Computed values

DFT (r2SCAN) predicts that an In atom (bonded to 5 O at 2.08 to 2.27 Å) in amorphous In2O3 (defect-free, quenched sample 4) (remark: such values missed their lab check, which had only other elements; a learned potential made the glass) has a quadrupole coupling C_Q of ¹¹⁵In of -190 MHz and a field-gradient asymmetry η of 0.31.
hybrid DFT (HSE06) predicts that a pair made of a substitutional Au dopant and a substitutional C dopant in diamond cubic Si (spin state with total moment 1 μB for defect charge 0 and 2 μB for defect charge -1) (remark: the spin is unsure; such energies were too low in their lab check) has a vertical emission energy if radiative (electron capture at charge 0) of 0.41 eV, a vertical photoionization energy (electron release from charge -1) of 0.64 eV, a vertical emission energy if radiative (hole capture at charge -1) of 0.50 eV and a vertical photoionization energy (hole release from charge 0) of 0.73 eV.
HSE06//r²SCAN+rVV10 predicts that the removal of one surface atom as SiBr4(g) on Si0.5Ge0.5(100)-(2×1) with one H per dimer atom, after Br substitution of 6.5 H per nm² (1.23 nm² surface cell) (remark: not checked against measurements; an upper bound; one random arrangement of the alloy) has a removal energy (at the easiest site found, with any ligands taken from the surface) of 3.35 eV.
ωB97M-V//ωB97X-D3(BJ) gives the gas-phase dissociation HfOF⁺ → HfF⁺ + O (remark: not checked against measurements; spin-contaminated) a dissociation energy at 0 K of 6.45 eV.
DFT (PBEsol) gives C randomly substituted for N in N1 Ta1 (#187) (12% of N sites, equivalent to 5.9 per 100 total lattice sites) a density of states at the Fermi level of 0.32 states/(eV atom).
harmonic transition-state theory on r²SCAN+rVV10//rev-vdW-DF2 predicts that the reaction dmap* → CH3N(CH3)CH2CH(CH2)O* + H* on Al-terminated θ-CuAl2(001) (dmap: 1-dimethylamino-2-propoxide) (remark: the same calculation in rev-vdW-DF2 missed its lab check on barriers) has a log10 of the forward rate constant in s⁻¹ (200 °C) of -2.5, a log10 of the forward rate constant in s⁻¹ (300 °C) of 0.2 and a log10 of the forward rate constant in s⁻¹ (400 °C) of 2.1.
r²SCAN+rVV10 predicts that an N atom (bonded to 2 C and Si, and to Al of the surface; one of 2 alike) of intact adsorbed SiH2(NEt2)2 on clean (0001)-oriented α-Al2O3 surface (at a coverage of 0.73/nm²) (remark: partly dissociated, with a bond stretched by over 18%) has a bond length N-C of 1.48 Å, a bond length N-Si of 2.04 Å, a bond length N-Al (to the surface) of 1.88 Å and a height above the adsorbate-free surface's top heavy atom of 2.3 Å.
rev-vdW-DF2 gives the elementary step *Al(CH3CH(CH2)CH3)F2 → *Al(CH3CH(CH2)CH3)F + *F on RhAl(110) (Al/Rh-terminated) a Al-F distance in the transition state (breaking bond) of 3.29 Å, a magnitude of the transition state's imaginary frequency (rigid slab) of 42 cm-1, a net Bader charge on the adsorbate in the transition state of -0.53 e and a zero-point correction to the forward barrier of -0.03 eV.
r²SCAN-D4//ωB97X-D3(BJ) predicts that the gas-phase reaction Hf(CH3)2Cp2 + SiCl(OSiH3)3 → Hf(CH3)Cp2Cl + Si(CH3)(OSiH3)3 (second reactant: a molecular model of a chloride; surface modeled: silica) (remark: not checked against measurements; part of the path wasn't followed, so the barrier may be higher) has an activation enthalpy at 298 K (from separated reactants, singlet path) of 106.4 kJ/mol.
LAK on r²SCAN geometries predicts that an O atom (bonded to 1 In and 2 Ga; 3.76 Å from the defect) at interstitial H (charge +1; as a hydroxyl; nearest metals In at 2.5 Å, In at 2.5 Å, Zn at 2.6 Å, In at 2.7 Å and In at 2.7 Å) in a-InGaZnO4 at a low density of 4.75 g/cm³ (remark: such values missed their lab check; a learned potential made the glass) has a quadrupole coupling C_Q of ¹⁷O of 4.87 MHz.
ωB97M-V//ωB97X-D3(BJ) gives the gas-phase dissociation Mo(CO)(PH3) → Mo(CO) + PH3 (remark: not checked against measurements; a ground state's spin is unsure; the neutral has a lower form) a bond dissociation energy at 0 K of 1.02 eV.
rev-vdW-DF2 gives Mo((CH3)3CN)2(N(CH3)2)2 adsorbed on Mo(321) (remark: some starts fell apart, so it may be short-lived) a zero-point energy change on adsorption of -0.04 eV, a net Bader charge on the adsorbate of -1.62 e, a work function change on adsorption (one adsorbate per 1.67 nm²) of -0.98 eV and a highest harmonic wavenumber of the adsorbate of 3087 cm-1.
harmonic transition-state theory on r²SCAN+rVV10//rev-vdW-DF2 gives the surface reaction Rh(acac)2(ads) + H(ads) → Rh(acac)(ads) + Hacac(ads) on Rh(211) (Hacac: acetylacetone (enol), acac: acetylacetonate) (remark: the same calculation in rev-vdW-DF2 missed its lab check on barriers; only an estimate, as no saddle converged; the slab's lower magnetic state isn't used) a log10 of the forward rate constant in s⁻¹ (200 °C, per site at unit coverages) of -6.4, a log10 of the forward rate constant in s⁻¹ (300 °C, per site at unit coverages) of -3.1, a log10 of the forward rate constant in s⁻¹ (400 °C, per site at unit coverages) of -0.7 and a log10 of the backward rate constant in s⁻¹ (300 °C, per site at unit coverages) of -1.7.
r²SCAN+rVV10 gives ClF3 adsorbed on fluorinated monoclinic HfO2(-111), with 18.3 F per nm² (coverage 0.76 per nm², intact) (remark: partly dissociated, with a bond stretched by over 18%; the surface is metastable, as it has a lower form; a bond of the surface opens) a shortest bond from adsorbate F to surface Hf of 2.10 Å and a largest change in Cl-F bond length on adsorption of 0.334 Å.
transition-state theory on r²SCAN+rVV10 predicts that bis(ethylcyclopentadienyl)ruthenium adsorbed on a full inhibitor layer of aniline (bound by aniline → C6H6N* + ½ H2; 1.9 per nm²), less one molecule per cell, on clean Ru(0001) (1.57 nm² supercell) (remark: not checked against measurements; with estimated vibrations) has a Arrhenius activation energy of molecular desorption (250 °C) of 2.25 eV, a log10 of the prefactor of molecular desorption in s⁻¹ (250 °C) of 18.5, a log10 of the rate constant of molecular desorption in s⁻¹ (150 °C) of -8.3, a log10 of the rate constant of molecular desorption in s⁻¹ (250 °C) of -3.2 and a log10 of the rate constant of molecular desorption in s⁻¹ (350 °C) of 0.3.
DFT (r2SCAN) gives an O atom (bonded to 2 In and 1 Zn; to 2 In and 2 Zn without the defect; 3.95 Å from the defect) at interstitial H (charge -1; as a hydroxyl; nearest metals In at 2.6 Å, In at 2.7 Å, In at 2.7 Å, Zn at 2.9 Å and Zn at 3.1 Å) in amorphous indium-zinc oxide (1:1 In:Zn) (remark: not checked against measurements; a learned potential made the glass; metals trap two of the electrons, and in HSE06 such forms are almost never as stable as charge +1; includes a lasting rearrangement of the glass; without the cell's charged background, about 0.2 eV higher per unit of positive charge; with the core hole its sign may differ) an initial-state O 1s binding-energy shift (relative to its element's mean in the defect-free film) of 0.19 eV and an initial-state O 1s binding-energy shift (relative to the same atom without the defect) of -0.14 eV.